[MS1] Ca2LaInS4 (space group P2/m, #10) (remark: doubtful: the gap is so narrow that the bands may be inverted): electron effective mass = 0.60 m_e
[DFT-r2SCAN] CaHOAt (space group C2/m): electron effective mass = 0.26 m_e
[SOGGA] MgCdS2 (space group Cm): electron effective mass = 0.20 m_e
[DFT (LDA)] Sc2Sb2Se3S3 (space group Pm, #6): electron effective mass = 0.90 m_e
[DFT-r2SCAN] Mg4Zn4TeSSe6 (space group Cm): electron effective mass = 0.18 m_e
[r²SCAN+SOC] Ba2MgF6 (space group P-3m1, #164): electron effective mass = 0.87 m_e
[DFT-PBEsol] KAg2VO4 (space group I-42m, #121): electron effective mass = 1.06 m_e
[DFT-HSE06] Li2BaSiSTeSe2 (space group Cm, #8): electron effective mass = 0.39 m_e
[DFT-PBEsol] Na3AsS4 (space group Pmn21, #31): electron effective mass = 0.59 m_e
[rVV10] SrPb2I6 (space group C2/m, #12): electron effective mass = 0.34 m_e
[TASK] AlBiTaNbO8 (space group P2, #3) (remark: doubtful): electron effective mass = 1.83 m_e
[r²SCAN+D3(BJ)] As2OS2 (space group P1, #1), ultrathin sheet, 2-layer stack: electron effective mass = 1.42 m_e
[SG4] Po2Bi2S (space group R-3m, #166), ultrathin sheet, 1-layer-thick film: electron effective mass = 0.05 m_e
[rVV10] WMoS3Se (space group Pmn21, #31), ultrathin sheet, 3-layer stack (remark: doubtful): electron effective mass = 0.45 m_e
[DFT-PBEsol] IrBiS (space group Pca21, #29): electron effective mass = 0.86 m_e
[DFT-r2SCAN] MgGa2GeN4 (space group Pmm2, #25): electron effective mass = 0.20 m_e